formula, symmetry, case, functional, remark, result
Sn2Zr, Fddd, lattice constants ordered as a < b < c, r²SCAN + Boltzmann transport with electron-phonon scattering, this method missed its lab check on Hall coefficients for a constant mean free path, "ordinary Hall coefficient R_0 at 295 K in a weak field parallel to a (negative for electron-like carriers) -0.785 ×10⁻¹⁰ m³/C; ordinary R_H at 295 K (H ∥ b, low-field limit, negative if electron-like) -1.82 ×10⁻¹⁰ m³/C; low-field ordinary Hall coefficient R_H at 295 K for B ∥ c -1.70 ×10⁻¹⁰ m³/C; directional mean of the ordinary Hall coefficient for ω_cτ ≪ 1 at 295 K (R_H < 0 for electrons) -1.44 ×10⁻¹⁰ m³/C; phonon-limited Hall mobility at 295 K from direction-averaged transport coefficients 9.2 cm²/(V s)"
ZrB2, P6/mmm, "AlB2-type structure, in shear on (10-10) along [0001], other stresses relaxed", r2SCAN meta-GGA, this method missed its lab check, theoretical strength as a fraction of the shear modulus (τ_th/μ) 0.187
gaseous Al(OH)2, -, name: dihydroxoaluminium, B2GP-PLYP-D3(BJ)//ωB97X-D3(BJ), not checked against measurements; a structure keeps a stray imaginary mode, adiabatic IE 7.23 eV
a-SiO2 slab with 4.1 surface OH per nm², -, "reaction O-H* + HfCl4 → O-HfCl3* + HCl at a full inhibitor layer of butyl(dimethylamino)dimethylsilane (bound by SiMe2(nBu)(NMe2) + H* → SiC6H15* + C2H7N; 2.1 per nm²), less one molecule per cell,, 10 Pa gas pressure, 1.45 nm² cell", transition-state theory on optB88-vdW//r²SCAN+rVV10, not checked against measurements; one patch of a glass that a learned potential made; the slab has a lower form; with estimated vibrations, "Arrhenius activation energy of the reaction from the adsorbed state at 250 °C 0.53 eV; log10 of the first-order rate constant for reaction of the adsorbed species, in s⁻¹, at 250 °C 8.0; log k_b (base 10, backward reaction, s⁻¹) at 250 °C 9.8; log10 of the rate coefficient for desorption of the gaseous product in s⁻¹ at 250 °C 12.9; log10 of the reaction probability per impingement at T = 250 °C -0.2"
the gas-phase dissociative ionization e⁻ + Al(O)H → AlO + H⁺ + 2 e⁻, -, -, B2GP-PLYP-D3(BJ)//ωB97X-D3(BJ), not checked against measurements, thermodynamic threshold energy at 0 K 16.79 eV
amorphous gallium-zinc oxide (1:1 Ga:Zn), -, "Zn atom (bonded to 4 O at 1.93 to 2.20 Å), melt-quench model no. 2, without defects", r2SCAN meta-GGA, such values missed their lab check; a learned potential made the glass, ⁶⁷Zn quadrupole coupling constant (C_Q) 23.6 MHz; EFG tensor asymmetry 0.38
gaseous GaH2(NHtBu), -, name: (tert-butylamido)dihydridogallium, B2GP-PLYP-D3(BJ)//ωB97X-D3(BJ), not checked against measurements, adiabatic IE 8.14 eV
elementary step CH3N(C)CH2* + * → CH3N(C)CH* + H* on Co(0001), -, -, rev-vdW-DF2, this method missed its lab check, forward activation barrier from the adsorbed reactant 0.49 eV
the reaction H2* → 2 H* on Ir(111) precovered with 7.8 F per nm², -, 1.03 nm² cell, RPBE//rev-vdW-DF2, an adsorbed state may be short-lived, forward activation barrier from the adsorbed reactant 0.09 eV
surface reaction CCN(ads) → CN(ads) + C(ads) on Si-terminated MnP-type RhSi(011) (indexed with b < a < c), -, -, harmonic transition-state theory on optB88-vdW//rev-vdW-DF2, the same calculation in rev-vdW-DF2 missed its lab check on barriers, "log10 of the rate constant of the forward reaction in s⁻¹ at 200 °C -7.0; log10 of the rate constant of the forward reaction in s⁻¹ at 300 °C -3.5; log10 of the rate constant of the forward reaction in s⁻¹ at 400 °C -1.0; log10 of the reverse rate constant in s⁻¹ at 300 °C, per site at unit coverages 0.3"
W(OH)F4 on W(110), -, -, rev-vdW-DF2, this method missed its lab check, "formation energy referenced to solid W and gas-phase HF, H2O and H2 -4.86 eV"
pristine monoclinic HfO2(-111), -, "surface Hf atom (bonded to 6 O, and to S of the adsorbate; 1.3 Å below the adsorbate-free surface's top heavy atom) beside reacted EtSH (split into C2H5S (on Hf) and H (on O)), 0.76 nm⁻² coverage", r²SCAN on r²SCAN+rVV10 geometries, other products may be lower, Q_Bader of Hf (ground state) 2.58 e; atoms-in-molecules (AIM) charge on Hf with the core vacancy present and its charge counted 2.65 e
zinc-blende GaAs, F-43m, "Sb on Ga's site, neutral", r2SCAN meta-GGA, "rough, as its electronic state depends on the k-points", Sb displacement from the ideal lattice site 0.13 Å
gaseous GeFBr2, -, name: dibromofluorogermyl radical, ωB97X-D3(BJ), -, net atomic charge of germanium in the Hirshfeld scheme 0.40 e; net atomic charge of fluorine in the Hirshfeld scheme -0.23 e; Hirshfeld charge q(Br) per atom -0.09 e; Hirshfeld N_α − N_β for the Ge atom 0.57; Hirshfeld N_α − N_β for the F atom 0.07; Hirshfeld spin density on each bromine atom 0.18
W(110) (bare) against a-Si3N4 terminated by NH2 at 4.3 per nm² and NH at 4.3 per nm², -, "initial uptake of MoF6 after the inhibitor bis(dimethylamino)dimethylsilane (100 Pa; a full layer wherever it stays), precursor pressure at the surface 10 Pa", transition-state theory on rev-vdW-DF2//r²SCAN+rVV10 (no better than guessing on published processes), "this method missed its lab check on sticking probabilities; first steps on ideal surfaces, not a film's selectivity; one patch of a glass that a learned potential made; the slab has a lower form; this approach missed its lab check on selectivity; uptake on W(110) may be too high", base-10 logarithm of the uptake rate on W(110) relative to Si3N4 at 250 °C 2.2; base-10 logarithm of the uptake rate on W(110) relative to Si3N4 at 400 °C 2.9; base-10 logarithm of the uptake rate on W(110) relative to Si3N4 at 550 °C 3.3
one added water molecule (whole or as two hydroxyls) in amorphous In-Ga oxide (In:Ga = 1:2), -, "at a site beside a void where it rests at charge 0 as two hydroxyls, with O bonded to In at 2.12 Å, In at 2.17 Å, and O bonded to Ga at 1.93 Å, In at 2.19 Å", HSE06 hybrid DFT, "a learned potential made the glass; not checked against measurements, and a related check on crystals missed; one site in one model", energy of the hydroxyl pair with respect to the undissociated molecule -0.19 eV
"hydroxylated anatase TiO2(001), with 4.7 terminal OH per nm²", -, "surface O atom (bonded to H and Ti, and to Ti of the adsorbate; 0.4 Å above the adsorbate-free surface's top heavy atom) beside the adsorbed product of the step O-H* + TiCl4 → O-TiCl3* + HCl, coverage 0.78 per nm²", r²SCAN ΔSCF on r²SCAN+rVV10 geometries, "its lab check passed, but had no case like this; the real surface's full reconstruction is left out; the product may have lower forms", O 1s core-electron binding energy (CEBE) from the adsorbate-free substrate's vacuum level on a scale anchored to one measured line 537.62 eV; ΔE_B(O 1s) relative to the substrate line 1.97 eV; initial-state O 1s chemical shift referenced to the substrate signal 0.64 eV; final-state term of ΔE_B(O 1s) relative to the substrate peak 1.33 eV
reaction 3 Rh(C2H4)2Cp(g) + 4/3 Si3H8(g) → Rh3Si4(s) + 3 CpH(g) + 6 C2H4(g) + 23/6 H2(g), -, -, r²SCAN+rVV10//rev-vdW-DF2, "this method missed its lab check, putting depositions too far uphill", "reaction energy from total electronic energies -4.70 eV; ΔG_rxn (200 °C, each gas at 1 bar) -10.29 eV; ΔG_rxn (300 °C, each gas at 1 bar) -11.38 eV; ΔG_rxn (400 °C, each gas at 1 bar) -12.46 eV"
amorphous organosilicate dielectric (SiCOH) containing one -CH3 group per silicon atom (simulated as Si22C22O33H66), -, "one CH4 molecule, energetically preferred site in one glass model, centered 2.1 Å from the nearest atom of the unperturbed network, closest approach H–H at 2.43 Å, guest at rest", r²SCAN+rVV10, the glass is a bond-switching model, 7th highest harmonic eigenfrequency of the guest with the glass immobilised 1320 cm-1; 8th highest harmonic eigenfrequency of the guest with the glass immobilised 1320 cm-1; 9th highest harmonic eigenfrequency of the guest with the glass immobilised 1310 cm-1; 10th highest harmonic eigenfrequency of the guest with the glass immobilised 280 cm-1; 11th highest harmonic eigenfrequency of the guest with the glass immobilised 210 cm-1; 12th highest harmonic eigenfrequency of the guest with the glass immobilised 160 cm-1
elementary step RuH(PF2)2(PF3)* + * → Ru(PF2)2(PF3)* + H* on Ru(0001), -, -, harmonic transition-state theory on rev-vdW-DF2, this method missed its lab check on barriers; a ligand is bound by another atom than usual, "log10 of the reverse rate constant in s⁻¹ at 300 °C, per site at unit coverages 9.9"
reaction GaF2(NH2)(g) + e⁻ → GaF2⁺(g) + NH2(g) + 2e⁻, -, -, PBE0-D3(BJ)//ωB97X-D3(BJ), not checked against measurements, thermodynamic threshold energy at 0 K 12.88 eV
amorphous oxide with a metal composition of In:Ga:Zn = 4:2:3, -, "O atom (bonded to 2 In and 2 Ga; 2.92 Å from the defect) at an O vacancy (charge +2; the missing O was bonded to 2 In and 2 Ga; nearest metals Ga at 2.3 Å, In at 2.3 Å, Ga at 2.6 Å, In at 2.6 Å and In at 3.4 Å)", HSE06 on r²SCAN geometries, such values missed their lab check; a learned potential made the glass, ¹⁷O quadrupolar coupling constant C_Q 2.35 MHz
"SiF2* → SiF* + F* on C49 TiSi2(021) (Si-terminated, a < c < b setting)", -, -, r²SCAN+rVV10//rev-vdW-DF2, not checked against measurements, "energy change of the surface reaction, each species adsorbed on its own -0.09 eV"
uptake of one H2O molecule by [Ge(OH)4](aq) yielding [Ge(OH)5]⁻(aq) plus H⁺(aq), -, -, ωB97M-V/SMD//B3LYP-D4 with 12 explicit outer waters, this method missed its lab check; the method's mean absolute error on like measurements is 1.6 log units, −log K_a at 25 °C 8.2; standard Gibbs free energy change for the reaction at 25 °C 46.5 kJ/mol